| Crystal | Symmetry | Case | Theory | Remark | E_surf [J/m2] |
|---|---|---|---|---|---|
| RbSrBr3 | Pnma | (101) surface | DFT-r2SCAN | - | 0.2 |
| Cs2SrAu2Bi2 | I4_1/amd | (101) surface | r2SCAN+rVV10 | - | 0.3 |
| Nb4VN5 | P6_3/mmc | (10-10) surface | DFT-r2SCAN | - | 2.7 |
| Ba5PbNb2S10 | Fmm2 | (100) surface | DFT-r2SCAN | - | 0.5 |
| Sc2Ti3Sb2S12 | C2/m | (20-3) surface | r2SCAN+rVV10 | may be polar | 0.5 |
| Cr2TeSe | P-6m2 | (11-24) surface | DFT-r2SCAN | - | 0.5 |
| Sc3Pt2In3 | P-62m | (10-10) surface | DFT-r2SCAN | - | 1.3 |
| YFeCuGe2 | P2_1/m | (10-1) surface | DFT-PBEsol | - | 1.6 |
| VCo3Pd2 | C2/m | (10-1) surface | DFT-PBEsol | - | 2.0 |
| TiNbMn4Sb2 | P4/mmm | (113) surface | DFT-r2SCAN | - | 1.0 |
| LuFeSi2 | Cmcm | (170) surface | DFT-r2SCAN | - | 1.4 |
| bismuth orthotantalate | P-1 | (1-20) surface | DFT-r2SCAN | - | 0.8 |